Calculated properties

compound & space group & case & method & remark & result \\
\hline
AlOs & No. 221 & suspended 0.45 nm diameter [111]-oriented nanowire, 6 atoms per unit cell, composition Al3Os3, T = 300 K, transport along the wire axis & RPBE on rescaled r2SCAN geometries & not checked against measurements & Sharvin conductance at a Fermi-level offset of -0.2 eV 3.98 G₀; Sharvin conductance at a Fermi-level offset of -0.1 eV 4.00 G₀; Sharvin conductance at a Fermi-level offset of +0.1 eV 3.99 G₀; Sharvin conductance at a Fermi-level offset of +0.2 eV 3.89 G₀ \\
ZrSi2 & Cmcm & free-standing 0.42 nm diameter [001] nanowire, 3 atoms per repeat, as ZrSi2, 300 K, current along the wire & r²SCAN & not checked against measurements; magnetic here, unlike the bulk, perhaps spuriously; another spin state competes & conductance in the ballistic limit 1.42 G₀; ballistic conductance per unit cross-sectional area 0.802 ×10¹⁵ S/m²; ballistic conductance per unit area normalised by its bulk value 2.14; fraction of bulk conductivity at the same constant scattering time 1.48; percentage of ballistic conductance carried by majority-spin electrons 65 % \\
TaN & No. 225 & suspended 0.42 nm diameter [111]-oriented nanowire, 10 atoms per unit cell, composition Ta5N5, T = 300 K, transport along the wire axis & PBEsol + non-self-consistent spin-orbit coupling on rescaled r2SCAN geometries & not checked against measurements & Sharvin conductance at a Fermi-level offset of -0.2 eV 0.632 G₀; Sharvin conductance at a Fermi-level offset of -0.1 eV 0.0336 G₀; Sharvin conductance at a Fermi-level offset of +0.1 eV 0.0214 G₀; Sharvin conductance at a Fermi-level offset of +0.2 eV 0.510 G₀ \\
RhSi & No. 198 & suspended 1.3 nm diameter [111]-oriented nanowire, 84 atoms per unit cell, composition Rh42Si42, T = 300 K, transport along the wire axis & r²SCAN & not checked against measurements; partly reconstructed from the ideal cut & Sharvin conductance at a Fermi-level offset of -0.2 eV 1.35 G₀; Sharvin conductance at a Fermi-level offset of -0.1 eV 1.83 G₀; Sharvin conductance at a Fermi-level offset of +0.1 eV 1.90 G₀; Sharvin conductance at a Fermi-level offset of +0.2 eV 1.69 G₀ \\